Simulation summary

When orthorhombic titanium orthosilicate (Pmc2₁) is calculated with MACE-MPA-0 (machine-learned potential), the formation energy from the elements is -3.05 eV atom⁻¹.